DFT results

formula & symmetry & system & method & work function Φ [eV] \\
\hline
tetragonal Ta7Mo2Bi & P4/nmm & (001) facet & r²SCAN+rVV10 & 4.25 \\
tetragonal AcRu4B4 & P42/n & (100) facet & r2SCAN & 4.69 \\
cubic ZrCu2Zn & Fm-3m & (110) facet & r²SCAN+rVV10 & 4.07 \\
tetragonal KCaAl6Si2 & P4/mmm & (001) facet & PBE & 1.95 \\
BaRh2P2 & I4/mmm & (103) surface & r2SCAN & 3.64 \\
tetragonal MgGa & I41/a & (110) facet & r2SCAN & 3.80 \\
rhombohedral W2CO2 & R-3m & (0001) facet & r2SCAN & 7.06 \\
orthorhombic ordered Ba0.5Ca0.5Pt & Pmmn & (001) facet & r2SCAN & 1.89 \\
CsIrGe & I4/mmm & (001) surface & r2SCAN & 1.71 \\
orthorhombic Ba3Rh7B6 & F222 & (110) facet & r2SCAN & 2.35 \\
cubic AcIn3 & Pm-3m & (111) facet & r²SCAN+rVV10 & 3.40 \\
tetragonal ThScGe & I4/mmm & (112) facet & r2SCAN & 3.49 \\